Relaxed structures from a DFT study of interstitial Li at the As core of the Lomer edge dislocation in GaAs (F-43m)

They can include metastable forms and reference structures, such as a clean host or a free molecule. Learned potentials proposed many of the starting structures, and made any amorphous part.

The defect in the dipole's cell (As280Ga280Li, charge -2, net moment 1 μB), relaxed in r2SCAN:
561
Lattice="19.9079 -20.1493 -2.0116 19.9108 20.1493 1.9971 0 0 16.0337" pbc="T T T"
Ga 19.972 -17.987 -0.007
As 22.065 -16.555 -0.007
As 18.137 -16.446 0.011
Ga 24.439 -12.285 -0.009
Ga 20.456 -12.233 -0.005
Ga 16.549 -12.143 -0.007
Ga 12.633 -11.982 -0.007
As 26.515 -10.894 -0.01
As 18.536 -10.751 -0.007
As 22.467 -10.802 -0.007
As 10.617 -10.674 -0.005
As 14.641 -10.678 -0.006
Ga 8.63 -6.674 -0.004
Ga 12.6 -6.674 -0.006
Ga 16.503 -6.563 -0.006
Ga 20.378 -6.473 -0.008
Ga 24.395 -6.464 -0.01
Ga 28.476 -6.405 -0.011
Ga 32.561 -6.404 -0.012
As 10.615 -5.363 -0.005
As 6.725 -5.222 -0.004
As 14.506 -5.224 -0.005
As 18.36 -5.037 -0.007
As 22.327 -5.026 -0.009
As 26.368 -4.977 -0.009
As 34.668 -4.983 -0.014
As 30.513 -4.906 -0.011
Ga 31.136 -1.313 -0.012
Ga 9.405 -1.239 -0.005
Ga 11.838 -1.241 -0.004
Ga 5.564 -0.82 -0.002
Ga 15.684 -0.821 -0.006
Ga 1.566 -0.732 -0.001
Ga 19.701 -0.738 -0.008
Ga 23.751 -0.683 -0.008
Li 33.756 -0.728 -0.013
Ga 27.916 -0.644 -0.011
Ga 37.339 -0.61 -0.015
As 19.547 -19.396 1.99
Ga 18.323 -15.061 2.014
Ga 22.268 -15.136 1.998
As 24.354 -13.737 1.996
As 20.354 -13.646 2.005
As 16.477 -13.517 1.999
Ga 18.536 -9.358 1.997
Ga 22.467 -9.359 1.997
Ga 26.504 -9.406 1.995
Ga 10.616 -9.332 1.999
Ga 14.629 -9.333 1.998
As 8.606 -8.016 2
As 12.625 -8.016 1.999
As 16.581 -7.932 1.998
As 20.476 -7.898 1.997
As 24.474 -7.927 1.995
As 28.506 -7.898 1.997
Ga 10.615 -4.03 2
Ga 6.841 -3.86 2.001
Ga 14.391 -3.862 1.999
Ga 18.167 -3.622 1.996
Ga 22.14 -3.591 1.994
Ga 26.228 -3.517 1.999
Ga 34.778 -3.521 1.996
Ga 30.522 -3.434 2.036
As 8.791 -2.512 1.999
As 12.441 -2.515 2.001
As 5.117 -2.213 2.001
As 16.114 -2.214 1.998
As 20.054 -2.145 1.996
As 24.064 -2.115 1.993
As 32.743 -2.082 2.02
As 36.963 -2.091 1.965
As 28.231 -2.046 2.016
Ga 8.192 1.91 2.002
Ga 13.053 1.908 1.999
Ga 4.068 2.104 2.005
Ga 17.184 2.099 1.996
Ga 21.198 2.149 1.996
Ga 25.118 2.207 1.98
Ga 36.024 2.273 1.978
Ga 32.278 2.632 1.96
Ga 28.783 2.705 2.013
As 10.623 3.102 2
As 6.253 3.469 2.002
As 14.996 3.465 1.998
As 19.101 3.584 1.998
As 23.063 3.652 1.995
As 26.756 3.945 2.002
As 34.292 3.922 1.993
As 30.555 4.259 1.991
Ga 8.606 7.713 2.001
Ga 12.636 7.713 2
Ga 16.711 7.861 1.999
Ga 20.695 7.908 1.996
Ga 24.593 8.012 1.995
Ga 28.514 8.166 1.992
As 10.619 9.233 2
As 14.634 9.254 2
As 18.683 9.342 1.997
As 22.607 9.402 1.996
As 26.506 9.47 1.994
Ga 24.638 13.589 1.994
Ga 16.742 13.688 1.998
Ga 20.758 13.683 1.997
As 18.807 15.128 1.997
As 22.779 15.114 1.995
Ga 19.942 -18 3.996
As 22.042 -16.563 3.998
As 18.078 -16.495 4
Ga 24.437 -12.287 4
Ga 20.455 -12.233 4.007
Ga 16.546 -12.141 4.001
Ga 12.632 -11.979 4.005
As 26.513 -10.896 3.999
As 18.534 -10.751 4.002
As 22.466 -10.802 4.003
As 10.616 -10.672 4.005
As 14.639 -10.675 4.004
Ga 8.631 -6.674 4.004
Ga 12.599 -6.674 4.003
Ga 16.502 -6.561 4.002
Ga 20.377 -6.472 4
Ga 24.391 -6.467 4
Ga 28.468 -6.413 4.013
Ga 32.57 -6.405 4.004
As 10.615 -5.362 4.004
As 6.725 -5.222 4.005
As 14.506 -5.224 4.003
As 18.36 -5.035 4.001
As 22.327 -5.026 3.999
As 26.366 -4.984 4.001
As 34.681 -4.988 3.999
As 30.506 -4.925 4.027
Ga 9.399 -1.238 4.004
Ga 11.834 -1.239 4.004
Ga 5.549 -0.82 4.005
Ga 15.683 -0.821 4.002
Ga 1.53 -0.735 4.003
Ga 19.7 -0.739 4
Ga 23.741 -0.697 3.999
Ga 33.207 -0.659 3.978
Ga 37.295 -0.688 3.981
Ga 27.803 -0.629 3.998
As 7.75 0.528 4.005
As 13.484 0.527 4.003
As 3.677 0.698 4.006
As 17.558 0.696 4
As 21.593 0.747 4
As 25.618 0.836 3.995
As 35.429 0.852 3.963
As 29.281 1.337 3.996
As 31.77 1.333 3.993
Ga 10.622 4.629 4.005
Ga 6.41 4.91 4.007
Ga 14.834 4.907 4.002
Ga 18.887 5.007 4.002
Ga 22.842 5.063 3.998
Ga 26.674 5.312 4.004
Ga 34.37 5.299 3.988
Ga 30.536 5.567 3.991
As 8.588 6.207 4.005
As 12.654 6.207 4.004
As 16.798 6.407 4.003
As 20.808 6.487 4
As 24.66 6.639 4.003
As 28.523 6.83 3.995
As 32.539 6.84 3.998
Ga 10.618 10.737 4.006
Ga 14.64 10.744 4.005
Ga 18.677 10.789 4.001
Ga 22.605 10.796 4
Ga 26.514 10.816 3.998
As 16.669 12.221 4.001
As 24.562 12.218 3.998
As 12.634 12.251 4.007
As 20.663 12.255 4
Ga 22.97 16.529 4
Ga 18.979 16.575 3.994
As 21.085 18.009 3.996
As 19.546 -19.399 6.004
Ga 18.297 -15.089 6.005
Ga 22.256 -15.142 6.003
As 20.335 -13.663 6.004
As 24.346 -13.743 6.002
As 16.476 -13.517 6.006
Ga 18.534 -9.357 6.005
Ga 22.468 -9.356 6.004
Ga 26.502 -9.411 6.006
Ga 10.615 -9.33 6.008
Ga 14.629 -9.33 6.007
As 8.605 -8.015 6.009
As 12.624 -8.015 6.007
As 16.581 -7.929 6.007
As 20.476 -7.897 6.004
As 24.475 -7.928 6.004
As 28.504 -7.906 6.01
Ga 10.616 -4.03 6.008
Ga 6.842 -3.861 6.009
Ga 14.39 -3.862 6.007
Ga 18.168 -3.622 6.005
Ga 22.142 -3.593 6.003
Ga 26.237 -3.521 6.003
Ga 34.816 -3.521 5.999
Ga 30.528 -3.384 6.003
As 8.791 -2.513 6.008
As 12.441 -2.514 6.008
As 5.117 -2.213 6.01
As 16.115 -2.214 6.006
As 20.056 -2.145 6.004
As 24.069 -2.118 6.005
As 36.979 -2.111 5.992
As 28.227 -2.019 6.003
As 32.825 -2.024 6.007
Ga 8.183 1.908 6.009
Ga 13.052 1.908 6.007
Ga 4.051 2.1 6.011
Ga 17.183 2.099 6.005
Ga 21.198 2.147 6.005
Ga 25.117 2.212 6.001
Ga 35.928 2.204 5.981
Ga 28.793 2.673 6.001
Ga 32.262 2.67 5.995
As 10.619 3.101 6.008
As 6.242 3.466 6.01
As 14.995 3.464 6.006
As 19.101 3.583 6.006
As 23.062 3.652 6.003
As 26.77 3.932 6.003
As 34.282 3.932 5.998
As 30.528 4.271 5.999
Ga 8.604 7.711 6.01
Ga 12.636 7.711 6.009
Ga 16.711 7.86 6.007
Ga 20.695 7.908 6.004
Ga 24.592 8.013 6.006
Ga 28.514 8.165 6
As 10.619 9.23 6.009
As 14.634 9.252 6.009
As 18.683 9.342 6.005
As 22.606 9.403 6.005
As 26.506 9.47 6.002
Ga 24.639 13.588 6.003
Ga 16.752 13.681 6.008
Ga 20.759 13.685 6.002
As 18.809 15.133 6
As 22.781 15.114 6.004
Ga 19.942 -18 8.011
As 22.042 -16.564 8.007
As 18.078 -16.495 8.01
Ga 24.434 -12.29 8.005
Ga 20.454 -12.234 8.001
Ga 16.546 -12.141 8.01
Ga 12.632 -11.979 8.01
As 26.51 -10.902 8.005
As 18.534 -10.751 8.008
As 22.465 -10.803 8.004
As 10.616 -10.672 8.012
As 14.639 -10.675 8.009
Ga 8.631 -6.673 8.014
Ga 12.6 -6.673 8.012
Ga 16.503 -6.561 8.011
Ga 20.377 -6.472 8.008
Ga 24.393 -6.466 8.007
Ga 28.481 -6.398 8.006
Ga 32.573 -6.397 8.005
As 10.615 -5.362 8.013
As 6.725 -5.222 8.013
As 14.506 -5.223 8.012
As 18.361 -5.035 8.01
As 22.328 -5.026 8.008
As 26.37 -4.98 8.008
As 34.684 -4.982 8.003
As 30.526 -4.884 8.006
Ga 9.398 -1.238 8.012
Ga 11.834 -1.238 8.012
Ga 5.547 -0.821 8.014
Ga 15.683 -0.821 8.01
Ga 1.529 -0.738 8.016
Ga 19.7 -0.739 8.009
Ga 23.741 -0.698 8.009
Ga 37.306 -0.696 8.002
Ga 27.807 -0.629 8.006
Ga 33.24 -0.629 8.004
As 7.748 0.527 8.014
As 13.484 0.527 8.011
As 3.673 0.697 8.015
As 17.558 0.696 8.009
As 21.593 0.747 8.01
As 25.619 0.834 8.007
As 35.43 0.836 8.003
As 29.281 1.337 8.007
As 31.771 1.338 8.004
Ga 10.62 4.627 8.012
Ga 6.404 4.907 8.014
Ga 14.834 4.907 8.011
Ga 18.888 5.006 8.01
Ga 22.843 5.063 8.008
Ga 26.68 5.303 8.007
Ga 34.373 5.3 8.003
Ga 30.528 5.568 8.005
As 8.585 6.204 8.013
As 12.654 6.205 8.012
As 16.799 6.406 8.011
As 20.808 6.486 8.008
As 24.665 6.634 8.008
As 28.519 6.834 8.006
As 32.536 6.835 8.004
Ga 10.62 10.734 8.015
Ga 14.642 10.741 8.014
Ga 18.681 10.786 8.01
Ga 22.604 10.799 8.007
Ga 26.515 10.815 8.007
As 12.637 12.248 8.017
As 16.673 12.217 8.012
As 24.563 12.218 8.007
As 20.663 12.258 8.007
Ga 22.973 16.529 8.008
Ga 18.996 16.562 8.007
As 21.086 18.007 8.007
As 19.547 -19.396 10.018
Ga 18.323 -15.061 9.996
Ga 22.266 -15.137 10.008
As 24.353 -13.739 10.009
As 20.353 -13.646 10.004
As 16.477 -13.517 10.013
Ga 18.535 -9.358 10.013
Ga 22.465 -9.36 10.01
Ga 26.502 -9.411 10.005
Ga 10.616 -9.332 10.017
Ga 14.629 -9.333 10.015
As 8.606 -8.016 10.018
As 12.625 -8.016 10.016
As 16.581 -7.932 10.014
As 20.476 -7.898 10.012
As 24.473 -7.93 10.009
As 28.504 -7.906 10.002
Ga 10.616 -4.03 10.017
Ga 6.842 -3.86 10.018
Ga 14.39 -3.862 10.016
Ga 18.168 -3.622 10.014
Ga 22.142 -3.593 10.012
Ga 26.237 -3.521 10.012
Ga 34.815 -3.521 10.008
Ga 30.528 -3.384 10.008
As 8.791 -2.513 10.017
As 12.441 -2.514 10.017
As 5.117 -2.213 10.019
As 16.115 -2.214 10.015
As 20.055 -2.145 10.013
As 24.069 -2.118 10.014
As 36.979 -2.111 10.011
As 28.227 -2.019 10.009
As 32.825 -2.023 10.002
Ga 8.183 1.908 10.018
Ga 13.052 1.908 10.015
Ga 4.051 2.1 10.02
Ga 17.183 2.099 10.013
Ga 21.198 2.147 10.014
Ga 25.117 2.212 10.013
Ga 35.928 2.205 10.024
Ga 28.793 2.673 10.014
Ga 32.262 2.67 10.012
As 10.619 3.1 10.017
As 6.241 3.465 10.018
As 14.995 3.464 10.015
As 19.101 3.583 10.015
As 23.062 3.653 10.012
As 26.77 3.932 10.011
As 34.282 3.932 10.009
As 30.528 4.271 10.011
Ga 8.604 7.708 10.016
Ga 12.637 7.709 10.016
Ga 16.713 7.858 10.015
Ga 20.697 7.906 10.013
Ga 24.592 8.014 10.009
Ga 28.514 8.165 10.012
As 10.62 9.227 10.017
As 14.636 9.25 10.016
As 18.685 9.339 10.014
As 22.605 9.404 10.011
As 26.506 9.469 10.012
Ga 24.64 13.589 10.011
Ga 16.753 13.682 10.015
Ga 20.762 13.682 10.014
As 18.813 15.129 10.014
As 22.781 15.115 10.012
Ga 19.971 -17.988 12.015
As 22.065 -16.555 12.014
As 18.138 -16.446 11.999
Ga 24.438 -12.286 12.014
Ga 20.456 -12.233 12.014
Ga 16.549 -12.143 12.018
Ga 12.633 -11.982 12.022
As 26.514 -10.896 12.013
As 18.536 -10.752 12.017
As 22.467 -10.802 12.015
As 10.617 -10.674 12.021
As 14.64 -10.678 12.019
Ga 8.631 -6.674 12.022
Ga 12.6 -6.674 12.02
Ga 16.503 -6.563 12.019
Ga 20.377 -6.473 12.017
Ga 24.39 -6.469 12.013
Ga 28.468 -6.413 12
Ga 32.57 -6.405 12.007
As 10.615 -5.363 12.021
As 6.725 -5.223 12.021
As 14.506 -5.224 12.02
As 18.36 -5.036 12.018
As 22.327 -5.026 12.017
As 26.365 -4.985 12.013
As 34.681 -4.988 12.007
As 30.506 -4.923 11.986
Ga 9.399 -1.238 12.021
Ga 11.834 -1.238 12.021
Ga 5.549 -0.82 12.024
Ga 15.683 -0.821 12.019
Ga 1.53 -0.735 12.028
Ga 19.7 -0.739 12.018
Ga 23.741 -0.696 12.019
Ga 33.209 -0.658 12.03
Ga 37.295 -0.688 12.023
Ga 27.802 -0.628 12.013
As 7.75 0.528 12.023
As 13.484 0.527 12.02
As 3.677 0.698 12.026
As 17.558 0.696 12.018
As 21.593 0.748 12.019
As 25.617 0.836 12.019
As 35.429 0.853 12.043
As 29.281 1.337 12.018
As 31.771 1.333 12.014
Ga 10.622 4.627 12.02
Ga 6.409 4.909 12.021
Ga 14.834 4.907 12.019
Ga 18.887 5.007 12.019
Ga 22.843 5.063 12.018
Ga 26.674 5.312 12.01
Ga 34.37 5.299 12.019
Ga 30.536 5.566 12.02
As 8.588 6.205 12.021
As 12.655 6.205 12.02
As 16.799 6.406 12.02
As 20.808 6.486 12.018
As 24.66 6.64 12.013
As 28.523 6.83 12.017
As 32.539 6.84 12.011
Ga 10.62 10.734 12.019
Ga 14.643 10.741 12.019
Ga 18.681 10.786 12.017
Ga 22.605 10.796 12.017
Ga 26.514 10.816 12.016
As 12.637 12.248 12.017
As 16.673 12.217 12.018
As 24.563 12.218 12.015
As 20.664 12.257 12.019
Ga 22.973 16.529 12.017
Ga 18.996 16.562 12.021
As 21.086 18.007 12.019
As 19.606 -19.384 14.021
Ga 18.323 -15.062 14.022
Ga 22.271 -15.135 14.02
As 24.357 -13.736 14.019
As 20.355 -13.646 14.021
As 16.478 -13.518 14.023
Ga 18.536 -9.359 14.022
Ga 22.467 -9.359 14.021
Ga 26.505 -9.406 14.017
Ga 10.616 -9.332 14.025
Ga 14.63 -9.333 14.023
As 8.606 -8.016 14.026
As 12.626 -8.016 14.024
As 16.581 -7.932 14.023
As 20.477 -7.898 14.021
As 24.474 -7.928 14.02
As 28.506 -7.898 14.015
Ga 10.615 -4.03 14.025
Ga 6.841 -3.861 14.025
Ga 14.391 -3.863 14.024
Ga 18.167 -3.622 14.022
Ga 22.14 -3.592 14.021
Ga 26.227 -3.517 14.015
Ga 34.779 -3.52 14.01
Ga 30.52 -3.431 13.977
As 8.791 -2.512 14.025
As 12.441 -2.515 14.024
As 5.117 -2.213 14.028
As 16.114 -2.214 14.023
As 20.054 -2.146 14.021
As 24.063 -2.115 14.025
As 32.745 -2.081 13.988
As 36.964 -2.092 14.038
As 28.229 -2.046 13.995
Ga 8.192 1.909 14.026
Ga 13.053 1.908 14.024
Ga 4.068 2.104 14.027
Ga 17.184 2.099 14.022
Ga 21.198 2.149 14.023
Ga 25.118 2.208 14.035
Ga 36.025 2.274 14.027
Ga 32.278 2.632 14.047
Ga 28.783 2.705 14.001
As 10.623 3.102 14.025
As 6.253 3.469 14.026
As 14.996 3.464 14.024
As 19.101 3.584 14.023
As 23.064 3.652 14.021
As 26.756 3.945 14.012
As 34.292 3.922 14.014
As 30.555 4.259 14.02
Ga 8.605 7.711 14.025
Ga 12.636 7.711 14.024
Ga 16.712 7.86 14.024
Ga 20.695 7.908 14.022
Ga 24.593 8.012 14.02
Ga 28.514 8.166 14.02
As 10.62 9.23 14.024
As 14.634 9.252 14.024
As 18.683 9.342 14.023
As 22.607 9.402 14.021
As 26.506 9.47 14.02
Ga 24.639 13.589 14.02
Ga 16.752 13.681 14.021
Ga 20.76 13.684 14.024
As 18.81 15.132 14.028
As 22.781 15.114 14.021
As 7.76 0.529 16.031
As 13.486 0.527 16.028
As 3.7 0.702 16.033
As 17.559 0.696 16.026
As 21.594 0.748 16.026
As 25.643 0.825 16.024
As 35.558 0.99 16.019
As 31.766 1.246 16.021
As 29.267 1.413 16.024
Ga 10.622 4.629 16.029
Ga 6.412 4.911 16.031
Ga 14.834 4.908 16.028
Ga 18.887 5.008 16.027
Ga 22.843 5.063 16.025
Ga 26.679 5.308 16.024
Ga 34.375 5.291 16.02
Ga 30.533 5.562 16.022
As 8.59 6.208 16.03
As 12.655 6.207 16.029
As 16.798 6.407 16.028
As 20.808 6.487 16.026
As 24.663 6.636 16.024
As 28.524 6.83 16.023
As 32.54 6.833 16.021
Ga 10.618 10.737 16.028
Ga 14.64 10.744 16.028
Ga 18.677 10.789 16.027
Ga 22.605 10.796 16.025
Ga 26.514 10.816 16.024
As 16.669 12.221 16.028
As 24.562 12.218 16.024
As 12.633 12.251 16.027
As 20.663 12.255 16.026
Ga 22.97 16.529 16.025
Ga 18.98 16.574 16.034
As 21.085 18.009 16.029
